Computed values

Formula  Case  Theory  Remark  Result
a-InGaZnO (In:Ga:Zn = 3:1:1)  O atom (bonded to 3 In and 1 Ga; 3.84 Å from the defect) at interstitial H (charge -1; as H on metal; nearest metals Ga at 1.6 Å, Ga at 2.1 Å, Ga at 3.1 Å, In at 3.2 Å and In at 3.2 Å)  DFT (r2SCAN)  such values missed their lab check; a learned potential made the glass; usually not the lowest form at this charge  ¹⁷O C_Q -3.08 MHz; η_Q 0.72
an O vacancy in amorphous In-Ga-Zn oxide (In:Ga:Zn = 1:3:2)  168-atom sample no. 2, Fermi level at the conduction band minimum, against ½O2  DD-PBE0  a learned potential made the glass; not checked against measurements; corrected for the glass's own relaxation  E_f at the most stable site (q = +2) 3.55 eV
a-SiO₂ (4.1 OH/nm²)  Si atom (in H3OSi; bonded to 2 H and O, and to O of the surface) of the adsorbed product of the step O-SiH2I* + H2O → O-SiH2(OH)* + HI (earlier: SiH2I2 binds at O-H and loses I as HI), surface concentration Γ = 0.69 nm⁻²  r2SCAN ΔSCF on r2SCAN+rVV10 geometries  not checked against measurements; one small patch, and a learned potential made the glass; the surface is metastable, as it has a lower form; the product may have lower forms  Si 2p3/2 core-electron binding energy shift (ΔCEBE) from Si attached to 2 H and 2 I in an isolated SiH₂I₂ molecule -0.13 eV; initial-state effect on the Si 2p3/2 XPS shift from Si bound to 2 H and 2 I in the free SiH₂I₂ molecule -0.57 eV; core-hole screening contribution to the Si 2p3/2 BE shift (referenced to Si with 2 H and 2 I bonded neighbors in SiH₂I₂ vapor) 0.44 eV
an isolated pair of neutral Cu and Zr atoms  lowest electronic state found, relative to the separate atoms  scalar-relativistic ωB97M-V  not checked against measurements  pair interaction energy at an interatomic distance of 0.25 Å 11716.5 eV; pair interaction energy at an interatomic distance of 0.3 Å 7531.0 eV; pair interaction energy at an interatomic distance of 0.35 Å 5042.1 eV; pair interaction energy at an interatomic distance of 0.4 Å 3515.9 eV; pair interaction energy at an interatomic distance of 0.45 Å 2503.1 eV; pair interaction energy at an interatomic distance of 0.5 Å 1828.6 eV
gas-phase reaction MoOF4 + SiF(OH)(OSiH3)2 → MoO(OSiF(OSiH3)2)F3 + HF  second reactant: a molecular model of a silanol beside a fluoride; surface modeled: silica  transition-state theory with Eckart tunneling on PW6B95-D3(BJ)//ωB97X-D3(BJ) (ωB97X-V for some structures)  not checked against measurements  log10 of the high-pressure-limit rate constant (cm³ molecule⁻¹ s⁻¹) at 100 °C -18.2; log10 of the high-pressure-limit rate constant (cm³ molecule⁻¹ s⁻¹) at 200 °C -17.8; log10 of the high-pressure-limit rate constant (cm³ molecule⁻¹ s⁻¹) at 300 °C -17.5; log10 of the high-pressure-limit rate constant (cm³ molecule⁻¹ s⁻¹) at 400 °C -17.3
gaseous SiH2(OSiMe3)  name: dihydrido(trimethylsiloxo)silicon  binary-encounter-Bethe (BEB) theory on Hartree-Fock orbitals with an ωB97M-V threshold  not checked against measurements  total electron-impact ionization cross section at 8 eV 0.0394 Å²; total electron-impact ionization cross section at 10 eV 0.373 Å²; total electron-impact ionization cross section at 12 eV 0.730 Å²; total electron-impact ionization cross section at 15 eV 1.97 Å²; total electron-impact ionization cross section at 20 eV 5.77 Å²; total electron-impact ionization cross section at 30 eV 11.3 Å²
the gas-phase dissociative electron attachment e⁻ + TiCl3(OSiH3) → TiCl2(OSiH3)⁻ + Cl  -  PBE0-D3(BJ)//ωB97X-D3(BJ)  not checked against measurements  thermochemical threshold E_th(0 K) 2.29 eV
gaseous CoOCp(CO)  -  PBE0-D3(BJ)//ωB97X-D3(BJ)  the singlet is spin-contaminated, so the true gap may be twice this; a species has a lower, rearranged form  S–T gap (E_singlet − E_triplet) 25.6 kJ mol⁻¹